Simulation summary

MACE-MPA-0+D3(BJ) (machine-learned potential) predicts that BaSr4O5 (Immm, no. 71) has a shear modulus (VRH average) of 54.12 GPa, a Hill Young's modulus EH of 134.4 GPa, a Poisson's ratio (Voigt–Reuss–Hill average) of 0.242, a speed of sound (longitudinal, polycrystalline) of 5.500 km s⁻¹, a S-wave velocity of the polycrystalline material of 3.209 km s⁻¹ and an elastic Debye temperature θD of 404.8 K.

GFN1-xTB (tight binding) gives Sn3SiGe4 (P-43m, no. 215) a shear modulus (VRH average) of 24.20 GPa, a Hill Young's modulus EH of 64.96 GPa, a mixing energy relative to SiGe and SnGe in the F-43m structure of -22.81 meV/atom, a Poisson's ratio (Voigt–Reuss–Hill average) of 0.342, an estimated Vickers hardness (empirical correlation) of 3.654 GPa and a speed of sound (longitudinal, polycrystalline) of 4.384 km s⁻¹.

rigid-ion Morse (force field) gives Mg4Ti2SiGeO12 (R3, no. 146) a shear modulus (VRH average) of 81.85 GPa, a Hill Young's modulus EH of 212.8 GPa, an elastic modulus C11 of 346.9 GPa, an elastic modulus C12 of 144.2 GPa, an elastic modulus C13 of 83.99 GPa and an elastic modulus C33 of 293.0 GPa.

PBE+D3(BJ) gives In4As2PSb (I-4, no. 82) (remark: doubtful) a shear modulus (VRH average) of 23.82 GPa, a Hill Young's modulus EH of 62.05 GPa, a Poisson's ratio (Voigt–Reuss–Hill average) of 0.303, an estimated Vickers hardness (empirical correlation) of 3.596 GPa, a speed of sound (longitudinal, polycrystalline) of 3.967 km s⁻¹ and a S-wave velocity of the polycrystalline material of 2.110 km s⁻¹.

MACE-MPA-0 (machine-learned potential) predicts that BaSr2PbO (P4/mmm, no. 123) has a shear modulus (VRH average) of 28.17 GPa, a Hill Young's modulus EH of 68.84 GPa, a highest zone-center phonon frequency of the computed cell of 178.8 cm⁻¹, a mixing energy relative to Ba3PbO and Sr3PbO in the Pm-3m structure of 18.24 meV/atom, a Poisson's ratio (Voigt–Reuss–Hill average) of 0.222 and a speed of sound (longitudinal, polycrystalline) of 3.653 km s⁻¹.

DFT (PBEsol) predicts that Fe4CoNi3 (Cmmm, no. 65) has a shear modulus (VRH average) of 90.05 GPa, a Hill Young's modulus EH of 234.7 GPa, a max. atomic spin moment ms of 2.511 μB and a Poisson's ratio (Voigt–Reuss–Hill average) of 0.303.

PET-MAD-S 1.6 (machine-learned potential) predicts that TaVN2 (P-6m2, no. 187) has a shear modulus (VRH average) of 243.4 GPa, a Hill Young's modulus EH of 568.9 GPa, an elastic modulus C11 of 584.3 GPa, an elastic modulus C12 of 131.6 GPa, an elastic modulus C13 of 96.11 GPa and an elastic modulus C33 of 771.1 GPa.

SevenNet-l3i5 (machine-learned potential) gives tellurium (Pm-3m, no. 221) a shear modulus (VRH average) of 7.10 GPa, a Hill Young's modulus EH of 20.28 GPa, an elastic modulus C11 of 73.74 GPa, an elastic modulus C12 of 32.81 GPa and an elastic modulus C44 of 2.83 GPa. Measurements on Te (A8, P3121) find a Young's modulus of 41.2 GPa. Measurements on Te (trigonal, P3121) find a shear modulus of 15.5 GPa (polycrystal, 293 K).

Stillinger-Weber (force field) gives CdHg4S5 (I-4m2, no. 119) a shear modulus (VRH average) of 27.25 GPa, a Hill Young's modulus EH of 71.99 GPa, an elastic modulus C11 of 106.4 GPa, an elastic modulus C12 of 40.93 GPa, an elastic modulus C13 of 53.18 GPa and an elastic modulus C33 of 95.55 GPa.

SevenNet-0 (machine-learned potential) gives Al12P9SbAs2 (Cm, no. 8) a shear modulus (VRH average) of 33.41 GPa, a Hill Young's modulus EH of 88.20 GPa, a highest zone-center phonon frequency of the computed cell of 414.9 cm⁻¹, a mixing energy relative to Al4P3As and Al4P3Sb in the R3m structure of -2.149 meV/atom, a Poisson's ratio (Voigt–Reuss–Hill average) of 0.320 and an estimated Vickers hardness (empirical correlation) of 5.044 GPa.

MACE-MPA-0 (machine-learned potential) gives In3Al2P3As2 (R3m, no. 160) a shear modulus (VRH average) of 28.33 GPa, a Hill Young's modulus EH of 74.84 GPa, an elastic modulus C11 of 118.2 GPa, an elastic modulus C12 of 51.64 GPa, an elastic modulus C13 of 40.53 GPa and an elastic modulus C33 of 125.1 GPa.

PBE+D3(BJ) predicts that Hf3SnSe2S6 (C2/m, no. 12) has a shear modulus (VRH average) of 22.63 GPa, a Hill Young's modulus EH of 56.31 GPa, a highest zone-center phonon frequency of the computed cell of 323.9 cm⁻¹, a mixing energy relative to Sn2SeS3 and Hf2SeS3 in the P-3m1 structure of 41.97 meV/atom and a Poisson's ratio (Voigt–Reuss–Hill average) of 0.244.

PBE+D3(BJ) gives cubic strontium tin oxide (Pm-3m, no. 221) a shear modulus (VRH average) of 90.71 GPa, a Hill Young's modulus EH of 221.9 GPa, an elastic modulus C11 of 267.1 GPa, an elastic modulus C12 of 66.88 GPa, an elastic modulus C44 of 84.92 GPa and a Poisson's ratio (Voigt–Reuss–Hill average) of 0.223.

DFT (PBEsol) predicts that MgHg4S5 (I-4m2, no. 119) has a shear modulus (VRH average) of 15.90 GPa, a Hill Young's modulus EH of 43.78 GPa, an elastic modulus C11 of 88.01 GPa, an elastic modulus C12 of 38.94 GPa, an elastic modulus C13 of 53.23 GPa and an elastic modulus C33 of 67.58 GPa.

SevenNet-0 (machine-learned potential) predicts that PtNiGeSi (Pmn21, no. 31) has a shear modulus (VRH average) of 26.84 GPa and a Hill Young's modulus EH of 75.71 GPa.

DFT-LDA gives Ge5C3 (P-43m, no. 215) a shear modulus (VRH average) of 93.14 GPa, a Hill Young's modulus EH of 229.4 GPa, a highest zone-center phonon frequency of the computed cell of 609.2 cm⁻¹, a Poisson's ratio (Voigt–Reuss–Hill average) of 0.232, an estimated Vickers hardness (empirical correlation) of 14.06 GPa and a speed of sound (longitudinal, polycrystalline) of 6.773 km s⁻¹.

PET-OMAD-S (machine-learned potential) gives PtCuAl4 (R-3m, no. 166) a shear modulus (VRH average) of 43.59 GPa, a Hill Young's modulus EH of 115.1 GPa, an elastic modulus C11 of 165.1 GPa, an elastic modulus C12 of 76.06 GPa, an elastic modulus C13 of 74.26 GPa and an elastic modulus C33 of 184.9 GPa.

MACE-MPA-0 (machine-learned potential) gives SrZnOS (Cmcm) a shear modulus (VRH average) of 34.82 GPa and a Hill Young's modulus EH of 87.21 GPa.

Stillinger-Weber (force field) predicts that Cd3Zn2S3TeSe (P1, no. 1) has a shear modulus (VRH average) of 32.70 GPa, a Hill Young's modulus EH of 84.27 GPa, a highest zone-center phonon frequency of the computed cell of 435.7 cm⁻¹, a mixing energy relative to Cd3Zn2S3Se2 and Cd3Zn2S3Te2 in the Cm structure of 5.557 meV/atom, a Poisson's ratio (Voigt–Reuss–Hill average) of 0.288 and a speed of sound (longitudinal, polycrystalline) of 4.626 km s⁻¹.

SevenNet-l3i5 (machine-learned potential) gives Sc4Al3GaO12 (R3, no. 146) a shear modulus (VRH average) of 90.29 GPa, a Hill Young's modulus EH of 234.3 GPa and a highest zone-center phonon frequency of the computed cell of 702.9 cm⁻¹.

MACE-MPA-0 (machine-learned potential) gives RbAsO3 (Pm-3m, no. 221) a shear modulus (VRH average) of 87.52 GPa, a Hill Young's modulus EH of 203.6 GPa, an elastic modulus C11 of 189.0 GPa, an elastic modulus C12 of 56.53 GPa, an elastic modulus C44 of 105.4 GPa and a Poisson's ratio (Voigt–Reuss–Hill average) of 0.163.

PET-OMat-S+D3(BJ) (machine-learned potential) predicts that In3Ga2As3Sb2 (R3m) has a shear modulus (VRH average) of 24.25 GPa, a Hill Young's modulus EH of 62.82 GPa, an elastic modulus C11 of 86.28 GPa, an elastic modulus C12 of 34.26 GPa, an elastic modulus C13 of 29.93 GPa and an elastic modulus C33 of 99.88 GPa.

MACE-MPA-0+D3(BJ) (machine-learned potential) predicts that PbSnI6 (R3, no. 146) has a shear modulus (VRH average) of 4.68 GPa, a Hill Young's modulus EH of 12.43 GPa, an elastic modulus C11 of 18.93 GPa, an elastic modulus C12 of 7.87 GPa, an elastic modulus C13 of 8.76 GPa and an elastic modulus C33 of 19.08 GPa.

PET-MAD-S 1.6 (machine-learned potential) predicts that vacancy-ordered double perovskite rubidium hexaiodoplatinate(IV) has a shear modulus (VRH average) of 6.18 GPa, a Hill Young's modulus EH of 15.59 GPa, an elastic modulus C11 of 16.70 GPa, an elastic modulus C12 of 8.00 GPa, an elastic modulus C44 of 7.82 GPa and a Poisson's ratio (Voigt–Reuss–Hill average) of 0.262.